SiH3CH3(ad) → SiH2CH3(ad) + H(ad) on Co/Si-terminated CoSi(100) precovered with 20.5 × 10¹⁴ Co atoms/cm², in-plane cell area 1.17 nm²
functional: harmonic transition-state theory on r2SCAN+rVV10//rev-vdW-DF2
remark: the same calculation in rev-vdW-DF2 missed its lab check on clean surfaces' barriers; the energy of spin polarization is rev-vdW-DF2's; an adsorbed state may be short-lived; only an estimate, as no saddle converged; the slab's lower magnetic state isn't used; may be too fast, as any rise to the separated fragments isn't counted
log10 of the reverse rate coefficient in s⁻¹ per surface site at 300 °C, for unit coverages of the reacting species: 7.1

reaction H2O2* → 2 OH* on Mo(110) precovered with 1.7 PhEt per nm², 1.75 nm² cell, PhEt: ethylbenzene
functional: harmonic transition-state theory on RPBE//rev-vdW-DF2
remark: the search may have missed a lower arrangement of the layer; no saddle, as the path falls straight to the products; may be too fast, as any rise to the separated fragments isn't counted; a reactant or product has no intact minimum
log10 of the reverse rate coefficient in s⁻¹ per surface site at 300 °C, for unit coverages of the reacting species: -27.4

reaction Al(CH3)* → Al* + CH3* on Al-terminated Al3Ti(110) precovered with 10.7 C per nm², in-plane cell area 1.4 nm²
functional: harmonic transition-state theory on optB88-vdW//rev-vdW-DF2
remark: the same calculation in rev-vdW-DF2 missed its lab check on clean surfaces' barriers; the surface itself rearranges; the layer rearranges into a lower form than its reference; the layer has a lower arrangement that the search missed; the saddle has no imaginary mode on a rigid slab; may include a further rebuilding of the surface
log10 of the reverse rate coefficient in s⁻¹ per surface site at 300 °C, for unit coverages of the reacting species: 6.9

reaction Ru(cymene)* → Ru(cyclo[C(C(CH3)2)CHCHC(CH3)CHCH])* + H* on Ru(0001), cymene: p-cymene
functional: harmonic transition-state theory on rev-vdW-DF2
remark: this method missed its lab check on barriers; an adsorbate's ring lies on the surface, and has nearly left its metal
log10 of the reverse rate coefficient in s⁻¹ per surface site at 300 °C, for unit coverages of the reacting species: 1.1

surface reaction AlH3_ads → AlH2_ads + H_ads on single-crystal Pt(111)
functional: harmonic transition-state theory on RPBE//rev-vdW-DF2
remark: a bond is so stretched that an adsorbate may be little more than its pieces
log10 of the reverse rate coefficient in s⁻¹ per surface site at 300 °C, for unit coverages of the reacting species: 9.8

reaction TaCp2N* → TaCp2* + N* on N-terminated ε-TaN(10-11)
functional: harmonic transition-state theory on optB88-vdW//rev-vdW-DF2
remark: the same calculation in rev-vdW-DF2 missed its lab check on barriers; the saddle has no imaginary mode on a rigid slab; the barrier may be far too high, as the path may not begin at the reactant's lowest pose
log10 of the reverse rate coefficient in s⁻¹ per surface site at 300 °C, for unit coverages of the reacting species: 0.8

reaction Si3H8* → SiH3SiH2* + SiH3* on Si-terminated CoSi2(111) precovered with 2.7 Me-amd per nm², 1.49 nm² cell, Me-amd: N,N'-dimethylacetamidinate
functional: harmonic transition-state theory on optB88-vdW//rev-vdW-DF2
remark: the same calculation in rev-vdW-DF2 missed its lab check on clean surfaces' barriers; the layer rearranges into a higher form than its reference, and a lower one may exist; the layer has a lower arrangement that the search missed; the barrier may be too high, as the path starts above the reactants' lowest state
log10 of the reverse rate coefficient in s⁻¹ per surface site at 300 °C, for unit coverages of the reacting species: -8.8

reaction Al(CH3)* → Al* + CH3* on Al/Ir-terminated IrAl(110) precovered with 9.8 Al per nm², in-plane cell area 1.02 nm²
functional: harmonic transition-state theory on RPBE//rev-vdW-DF2
remark: the search may have missed a lower arrangement of the layer
log10 of the reverse rate coefficient in s⁻¹ per surface site at 300 °C, for unit coverages of the reacting species: 6.2

fragmentation of surface-bound SiI3CH2CHCH2 into CH2CHCH2 and SiI3 adsorbates on NiSi(010) (Ni and Si in the terminating layer, unit cell edges b < a < c)
functional: harmonic transition-state theory on r2SCAN+rVV10//rev-vdW-DF2
remark: the same calculation in rev-vdW-DF2 missed its lab check on barriers; an adsorbate has partly split; only an estimate, as no saddle converged
log10 of the reverse rate coefficient in s⁻¹ per surface site at 300 °C, for unit coverages of the reacting species: -2.0

the reaction cyclo[CH2CH2CH2CH2CH2]* → cyclo[CH2CH2CH2CH2CH]* + H* on Al/Cu-terminated η2-CuAl(001) (axes b < c < a)
functional: harmonic transition-state theory on RPBE//rev-vdW-DF2
log10 of the reverse rate coefficient in s⁻¹ per surface site at 300 °C, for unit coverages of the reacting species: 1.8
log10 of the reaction probability per gas-surface collision at 300 °C: -17.2

reaction Al(EtCp)I* → AlI* + (EtCp)* on Al-terminated NiAl(100)
functional: harmonic transition-state theory on r2SCAN+rVV10//rev-vdW-DF2
remark: the same calculation in rev-vdW-DF2 missed its lab check on barriers; the barrier may be far too high, as the path may not begin at the reactant's lowest pose
log10 of the reverse rate coefficient in s⁻¹ per surface site at 300 °C, for unit coverages of the reacting species: 0.1

reaction Ir(C2H4)2(Cp)* + H* → Ir(C2H4)2* + CpH* on Ir(211)
functional: harmonic transition-state theory on optB88-vdW//rev-vdW-DF2
remark: the same calculation in rev-vdW-DF2 missed its lab check on barriers; a lower path, on which other bonds change too, may exist; the path's real top is probably higher; only an estimate, as no saddle converged
log10 of the reverse rate coefficient in s⁻¹ per surface site at 300 °C, for unit coverages of the reacting species: -6.5

reaction Al(Cp)* → Al* + (Cp)* on Al/Ru-terminated RuAl(110)
functional: harmonic transition-state theory on optB88-vdW//rev-vdW-DF2
remark: the same calculation in rev-vdW-DF2 missed its lab check on barriers
log10 of the reverse rate coefficient in s⁻¹ per surface site at 300 °C, for unit coverages of the reacting species: 8.2
log10 of the reaction probability per gas-surface collision at 300 °C: 0.0

the reaction Zn(C2H5)2* → Zn(C2H5)* + C2H5* on Co(0001)
functional: harmonic transition-state theory on r2SCAN+rVV10//rev-vdW-DF2
remark: the same calculation in rev-vdW-DF2 missed its lab check on barriers; it probably has a faster way to split; no saddle, as the path falls straight to the products; a reactant or product has no intact minimum
log10 of the reverse rate coefficient in s⁻¹ per surface site at 300 °C, for unit coverages of the reacting species: 1.1

reaction Hf(CH3O)(MeCp)2(CH3)* → Hf(MeCp)2(CH3)* + CH3O* on Hf/N-terminated HfN(100)
functional: harmonic transition-state theory on RPBE//rev-vdW-DF2
log10 of the reverse rate coefficient in s⁻¹ per surface site at 300 °C, for unit coverages of the reacting species: 2.8
log10 of the reaction probability per gas-surface collision at 300 °C: -20.3

reaction Sc(cyclo[C(CH2)CHCHCHCH])(MeCp)2* → Sc(MeCp)2* + cyclo[C(CH2)CHCHCHCH]* on Al/Sc-terminated Al3Sc(111)
functional: harmonic transition-state theory on RPBE//rev-vdW-DF2
remark: the surface itself rearranges
log10 of the reverse rate coefficient in s⁻¹ per surface site at 300 °C, for unit coverages of the reacting species: 7.0

SiH3CH3* → SiH2CH3* + H* on W-precovered, Si-terminated tetragonal WSi2(112) (18.5 W/nm²), in-plane cell area 1.24 nm²
functional: harmonic transition-state theory on optB88-vdW//rev-vdW-DF2
remark: the same calculation in rev-vdW-DF2 missed its lab check on clean surfaces' barriers; an adsorbed state may be short-lived; the barrier may be far too high, as the path may not begin at the reactant's lowest pose; the layer is metastable; the barrier may be far too high, as the top wasn't joined to the reactant; no saddle, as the path falls straight to the products
log10 of the reverse rate coefficient in s⁻¹ per surface site at 300 °C, for unit coverages of the reacting species: -1.6

TaF* dissociation to Ta* + F* on Al-terminated Al3Ta(110) at a preadsorbed C density of 9.3 nm⁻², in-plane cell area 1.4 nm²
functional: harmonic transition-state theory on optB88-vdW//rev-vdW-DF2
remark: the same calculation in rev-vdW-DF2 missed its lab check on clean surfaces' barriers; the surface itself rearranges; the layer rearranges into a lower form than its reference; the layer has a lower arrangement that the search missed; the barrier may be too high, as the path starts above the reactants' lowest state; the saddle has no imaginary mode on a rigid slab; counts from the reactant's rearranged layer; the top may be too high, as its layer is in a higher form than the reactant's; the search may have missed a lower arrangement of the layer; may include a further rebuilding of the surface; the barrier may be too low, as DFT didn't follow the whole path
log10 of the reverse rate coefficient in s⁻¹ per surface site at 300 °C, for unit coverages of the reacting species: -7.7

surface reaction SiHCl3* → SiHCl2* + Cl* on silicon-terminated NbSi2(10-12) precovered with 3.9 N(CH3)2/nm², in-plane cell area 1.53 nm²
functional: harmonic transition-state theory on rev-vdW-DF2
remark: this method missed its lab check on clean surfaces' barriers; the surface itself rearranges; the layer rearranges into a higher form than its reference, and a lower one may exist; the barrier may be too low, as DFT didn't follow the whole path
log10 of the reverse rate coefficient in s⁻¹ per surface site at 300 °C, for unit coverages of the reacting species: 1.0

reaction Al(EtCp)(CH3)* → Al(EtCp)* + CH3* on Al-terminated Ni2Al3(10-11)
functional: harmonic transition-state theory on optB88-vdW//rev-vdW-DF2
remark: the same calculation in rev-vdW-DF2 missed its lab check on barriers; the barrier may be too low, as DFT didn't follow the whole path
log10 of the reverse rate coefficient in s⁻¹ per surface site at 300 °C, for unit coverages of the reacting species: 5.7

the reaction NH* → H* + N* on Al/Co-terminated CoAl(110) precovered with 6.6 Al(CH3) per nm², 0.91 nm² cell
functional: harmonic transition-state theory on r2SCAN+rVV10//rev-vdW-DF2
remark: the same calculation in rev-vdW-DF2 missed its lab check on clean surfaces' barriers; the barrier may be too high, as the path starts above the reactants' lowest state; the layer rearranges into a higher form than its reference, and a lower one may exist; the slab's lower magnetic state isn't used
log10 of the reverse rate coefficient in s⁻¹ per surface site at 300 °C, for unit coverages of the reacting species: -0.2

surface reaction in which Rh(cod)(Cp)* splits into Rh(cyclo[CCHCHCHCH])(cod)* and H* on a Rh(211) slab, cod: 1,5-cyclooctadiene
functional: harmonic transition-state theory on RPBE//rev-vdW-DF2
remark: an adsorbate's ring lies on the surface, and has nearly left its metal
log10 of the reverse rate coefficient in s⁻¹ per surface site at 300 °C, for unit coverages of the reacting species: -3.7

reaction Si2H6* → 2 SiH3* on Si-terminated C54-TiSi2(111) precovered with 1.7 C6H6 per nm², in-plane cell area 1.82 nm²
functional: harmonic transition-state theory on r2SCAN+rVV10//rev-vdW-DF2
remark: the same calculation in rev-vdW-DF2 missed its lab check on clean surfaces' barriers; the saddle is mainly another motion than the bond's breaking; further bonds break past the saddle
log10 of the reverse rate coefficient in s⁻¹ per surface site at 300 °C, for unit coverages of the reacting species: 9.3
log10 of the unblocked reaction probability per gas-surface encounter at 300 °C (no blocking by the layer): 0.0

the reaction SiCl2I* → SiClI* + Cl* on Mo/Si-terminated tetragonal MoSi2(110)
functional: harmonic transition-state theory on optB88-vdW//rev-vdW-DF2
remark: the same calculation in rev-vdW-DF2 missed its lab check on barriers
log10 of the reverse rate coefficient in s⁻¹ per surface site at 300 °C, for unit coverages of the reacting species: 9.6